Calculations on the O vacancy complexed with Sc replacing Hf (V_O–Sc_Hf) in monoclinic HfO₂ (charge +2, spin 1/2, on the O site with 3 Hf at a mean 2.08 Å, about C1 symmetry, nucleus: Hf with 7 O at 2.04 to 2.31 Å, 2.31 Å from the atom with the most spin) with DFT-HSE06 yield a net unpaired spin inside the atomic Voronoi polyhedron of -0.010 electrons and a d-projected spin magnetization within the atom's PAW sphere of -0.009 electrons.

With r²SCAN on HSE06 geometries, we obtain for Ge replacing La (Ge_La) in A-type La₂O₃ (charge -2, spin 1/2, about C1 symmetry, nucleus: La with 7 O at 2.34 to 2.81 Å, 3.89 Å from the atom with the most spin) (remark: this charge is never the stable one) a net unpaired spin inside the atomic Voronoi polyhedron of 0.006 electrons.

With PBEsol on HSE06 geometries, we obtain for Ir replacing Zr (Ir_Zr) in m-ZrO₂ (charge +2, spin 3/2, about C1 symmetry, nucleus: Ir with 6 O at 1.87 to 2.01 Å, part of the defect and with the most spin) a net unpaired spin inside the atomic Voronoi polyhedron of 1.434 electrons.

With DFT-HSE06, we obtain for Ga replacing P (Ga_P) in zinc-blende InP (charge +3, spin 1/2, about Cs symmetry, nucleus: In with 3 P at 2.51 to 2.56 Å and 1 Ga at 2.78 Å, 2.78 Å from the atom with the most spin, mean of 2 alike) (remark: this charge is never the stable one) a net unpaired spin inside the atomic Voronoi polyhedron of 0.137 electrons, a N_s↑ − N_s↓ in the atom's PAW sphere of 0.015 electrons, an atomic p spin population ρ_p (PAW sphere) of 0.111 electrons and a d-projected spin magnetization within the atom's PAW sphere of 0.015 electrons.

Calculations on an interstitial O atom complexed with Sc replacing Si (Oᵢ–Sc_Si) in 4H-SiC (4H polytype, charge 0, spin 1/2, on the quasi-cubic site of Si, about Cs symmetry, nucleus: Si with 4 C at 1.83 to 1.88 Å, 1.83 Å from the atom with the most spin, mean of 2 alike) with r²SCAN on HSE06 geometries yield a net unpaired spin inside the atomic Voronoi polyhedron of 0.001 electrons.

With DD-PBE0 on HSE06 geometries, we obtain for Ir replacing Ti (Ir_Ti) in rutile TiO₂ (space group P4₂/mnm) (charge +1, spin 1, about D2h symmetry, nucleus: Ir with 6 O at 1.91 to 1.97 Å, part of the defect and with the most spin) a net unpaired spin inside the atomic Voronoi polyhedron of 1.104 electrons.

With r²SCAN on HSE06 geometries, we obtain for Os on C's site in C (space group Fd-3m) (charge +1, spin 1/2, about D2d symmetry, nucleus: C with 3 C at 1.51 to 1.52 Å and 1 Os at 1.83 Å, 1.83 Å from the atom with the most spin, mean of 4 alike) (remark: another electronic state than HSE06's) a net unpaired spin inside the atomic Voronoi polyhedron of 0.015 electrons.

Calculations on Sb on Y's site in cubic Y2O3 (space group Ia-3) (charge -3, spin 1/2, on the Y site with 6 O at a mean 2.28 Å, about C2 symmetry, nucleus: Y with 6 O at 2.15 to 2.36 Å, 3.67 Å from the atom with the most spin, mean of 2 alike) with r²SCAN on HSE06 geometries (remark: this charge is never the stable one) yield a net unpaired spin inside the atomic Voronoi polyhedron of 0.005 electrons.

Calculations on an interstitial Be atom (Beᵢ) in c-Si (charge +1, spin 1/2, about D3d symmetry, nucleus: Si with 4 Si at 2.35 to 2.37 Å, 4.47 Å from the atom with the most spin, mean of 6 alike) with DD-PBE0 on HSE06 geometries yield a net unpaired spin inside the atomic Voronoi polyhedron of 0.006 electrons.

Calculations on Cr replacing Sn (Cr_Sn) in tetragonal rutile SnO₂ (charge 0, spin 1, about D2h symmetry, nucleus: Sn with 6 O at 2.05 to 2.11 Å, 3.68 Å from the atom with the most spin, mean of 4 alike) with PBEsol on HSE06 geometries yield a net unpaired spin inside the atomic Voronoi polyhedron of 0.003 electrons.

With DD-PBE0 on HSE06 geometries, we obtain for Si on the N site complexed with Hf replacing Si (Si_N–Hf_Si) in β-Si₃N₄ (charge 0, spin 1/2, on the N site with 3 Si at a mean 1.74 Å, about C1 symmetry, nucleus: Hf with 4 N at 2.02 to 2.83 Å, part of the defect, 2.68 Å from the atom with the most spin) a net unpaired spin inside the atomic Voronoi polyhedron of 0.202 electrons.

Calculations on an O self-interstitial complexed with Sn replacing In (Oᵢ–Sn_In) in bixbyite In₂O₃ (charge 0, spin 1/2, on the In site with 6 O at a mean 2.19 Å, about C1 symmetry, nucleus: Sn with 7 O at 2.04 to 2.22 Å, part of the defect, 2.04 Å from the atom with the most spin) with r²SCAN on HSE06 geometries (remark: this charge is never the stable one) yield a net unpaired spin inside the atomic Voronoi polyhedron of -0.008 electrons.

Calculations on Os replacing Al (Os_Al) in corundum (Al₂O₃) (charge -2, spin 1/2, about C1 symmetry, nucleus: Os with 6 O at 2.08 to 2.39 Å, part of the defect and with the most spin) with DD-PBE0 on HSE06 geometries (remark: this charge is never the stable one) yield a net unpaired spin inside the atomic Voronoi polyhedron of 0.714 electrons.

With PBEsol on HSE06 geometries, we obtain for P replacing Si complexed with La replacing Hf (P_Si–La_Hf) in hafnon (HfSiO₄) (charge -1, spin 1/2, about C1 symmetry, nucleus: Hf with 8 O at 2.11 to 2.27 Å, 3.68 Å from the atom with the most spin) (remark: this charge is never the stable one) a net unpaired spin inside the atomic Voronoi polyhedron of 0.012 electrons.

With PBEsol on HSE06 geometries, we obtain for Mn replacing Hf (Mn_Hf) in ordered Hf₀.₅Zr₀.₅O₂ (space group Pc) (polar orthorhombic phase, Hf and Zr in alternate (001) planes, charge 0, spin 3/2, about C1 symmetry, nucleus: Hf with 7 O at 2.02 to 2.37 Å, 3.43 Å from the atom with the most spin) a net unpaired spin inside the atomic Voronoi polyhedron of 0.002 electrons.

With r²SCAN on HSE06 geometries, we obtain for N replacing O complexed with La replacing Zr (N_O–La_Zr) in zircon-type ZrSiO₄ (charge +1, spin 1/2, about C1 symmetry, nucleus: La with 7 O at 2.29 to 2.47 Å and 1 N at 2.64 Å, part of the defect, 2.64 Å from the atom with the most spin) (remark: a lower, rearranged state exists) a net unpaired spin inside the atomic Voronoi polyhedron of 0.016 electrons.